At the transition-state theory with Eckart tunneling on ωB97M-V//ωB97X-D3(BJ) level, the gas-phase reaction WF6 + SiH3NHSiH3 → W(N(SiH3)2)F5 + HF (second reactant: a molecular model of an imide bridge; surface modeled: silicon nitride) (remark: not checked against measurements) shows a log₁₀ of the second-order rate constant (cm³ molecule⁻¹ s⁻¹) in the infinite-pressure limit at 100 °C of -31.0, a log₁₀ of the second-order rate constant (cm³ molecule⁻¹ s⁻¹) in the infinite-pressure limit at 200 °C of -27.7, a log₁₀ of the second-order rate constant (cm³ molecule⁻¹ s⁻¹) in the infinite-pressure limit at 300 °C of -25.5 and a log₁₀ of the second-order rate constant (cm³ molecule⁻¹ s⁻¹) in the infinite-pressure limit at 400 °C of -24.0.

At the r2SCAN level, the Σ21 (4-21)[11-2] symmetric tilt grain boundary in rock-salt ZrN (remark: not checked against measurements) shows a grain boundary energy per unit area of 2.143 J m⁻² and a boundary excess volume V_xs per unit area of 0.64 Å.

At the r²SCAN ΔSCF level, a Ga atom (with a share of the trapped electrons; neighbours O at 1.90, 1.95 and 2.06 Å; nearest metal Ga at 2.63 Å; 1.64 Å from the defect) at an O vacancy (charge 0; the missing O was bonded to 2 Ga; nearest metals Ga at 1.3 Å, Ga at 1.6 Å, Ga at 3.0 Å, Ga at 3.5 Å and Ga at 3.7 Å) in amorphous-phase Ga₂O₃ (remark: not checked against measurements; a learned potential made the glass; includes a lasting rearrangement of the glass) shows a Ga 2p core-level binding energy shift relative to the Ga average in the defect-free film of 0.24 eV.

At the r²SCAN ΔSCF on r²SCAN+rVV10 geometries level, a Cl atom (no bond to the surface; accepting an H bond from N, accepting 2 H bonds from O) of reacted SiCl4 (split into Cl3Si (on O) and Cl (with no bond to the surface)) on AlN(101̄0) fully covered with Al-OH and N-H groups (one OH per top Al, one H per top N) (coverage 1.08 per nm²) (remark: not checked against measurements; the surface is metastable, as it has a lower form; other products may be lower) shows a Cl 2p3/2 XPS chemical shift referenced to the Cl atom bonded to Si in the free SiCl₄ molecule of -4.45 eV, a Cl 2p3/2 binding-energy shift excluding final-state relaxation, relative to Cl bound to Si in gaseous SiCl₄ of -3.04 eV and a screening term in ΔE_B(Cl 2p3/2) relative to Si-bound Cl in SiCl₄(g) of -1.41 eV.

At the HSE06 level, ZrRe₂ (space group P6₃/mmc) (r2SCAN structure) shows a product of bulk resistivity and electron mean free path for current along a, with constant mean free path of 12.9 ×10⁻¹⁶ Ω m², a (ρ₀λ)_c, constant mean free path of 10.5 ×10⁻¹⁶ Ω m² and a constant-mean-free-path ρλ (harmonic mean over the three principal axes) of 12.0 ×10⁻¹⁶ Ω m².

At the r²SCAN+rVV10//rev-vdW-DF2 level, the conversion of adsorbed CH₂CCH and adsorbed oxygen into adsorbed CH₂CC and adsorbed OH on Mo(111) (remark: the same calculation in rev-vdW-DF2 missed its lab check) shows a transition-state energy relative to the separately adsorbed reactants of 1.36 eV.

At the r2SCAN level, Ga on Ti's site in anatase TiO2 (space group I41/amd) (remark: this charge state isn't settled) shows a nearest-neighbour Ga–O distance, charge state +3 of 1.83 Å, an off-center distance of the Ga dopant, charge state +3 of 0.26 Å, a nearest-neighbour Ga–O distance, charge state +2 of 1.80 Å, an off-center distance of the Ga dopant, charge state +2 of 0.55 Å, a nearest-neighbour Ga–O distance, charge state -1 of 1.94 Å and an off-center distance of the Ga dopant, charge state -1 of 0.00 Å.

At the RPBE level, a single Cu adatom on Co(0001) with W in a quarter of its top layer (remark: the added element's arrangement is assumed) shows a shortest distance to an Co atom at the transition state of the lowest-barrier hop of 2.34 Å, an adatom height at the transition state of the easiest hop, relative to the clean surface's outermost atom of 2.03 Å, a net atomic charge from Bader analysis at the saddle of the easiest hop of 0.01 e and an absolute Hirshfeld spin moment of the adatom at the saddle point of the easiest hop of 0.01 μ_B.

According to binary-encounter-Bethe (BEB) theory on Hartree-Fock orbitals with an ωB97M-V threshold, gaseous OsCl4 (name: osmium tetrachloride) (remark: not checked against measurements; Hartree-Fock's electronic state may differ from DFT's; a ground state's spin is unsure) has a total ionisation cross section σ_ion for 12 eV electrons of 0.387 Å², a total ionisation cross section σ_ion for 15 eV electrons of 1.82 Å², a total ionisation cross section σ_ion for 20 eV electrons of 5.66 Å², a total ionisation cross section σ_ion for 30 eV electrons of 11.0 Å², a total ionisation cross section σ_ion for 50 eV electrons of 15.4 Å² and a total ionisation cross section σ_ion for 70 eV electrons of 16.2 Å².

According to r2SCAN, wurtzite-structure AlN containing 12.5 at.% boron and 12.5 at.% gadolinium relative to total cations (stress-free, one quasi-random Al36B6Gd6N48 cell, single domain) (remark: not checked against measurements) has a stiffness tensor element c11 of 286 GPa, a stiffness tensor element c12 of 121 GPa, a stiffness tensor element c13 of 118 GPa, a stiffness tensor element c33 of 289 GPa and a stiffness tensor element c44 of 85 GPa.

According to a collision-limit estimate on r²SCAN-D4//PBE0-D3(BJ), the gas-phase reaction Cr(dmamp)3 → Cr(dmamp)2 + dmamp (dmamp: 1-dimethylamino-2-methyl-2-propoxo) (remark: not checked against measurements) has an upper-limit estimate of log10(k_∞ / s⁻¹) at T = 200 °C of -7.4, an upper-limit estimate of log10(k_∞ / s⁻¹) at T = 300 °C of -2.2 and an upper-limit estimate of log10(k_∞ / s⁻¹) at T = 400 °C of 1.5.

At the optB88-vdW//rev-vdW-DF2 level, the dissociation of adsorbed SiCl₃I into adsorbed SiCl₃ and adsorbed I on the Si-terminated (021) surface of C49-TiSi₂ (indexed with a < c < b) (remark: the same calculation in rev-vdW-DF2 missed its lab check) shows an activation energy from the adsorbed reactant of 0.15 eV and a transition-state energy relative to the gas-phase reactant of -0.39 eV.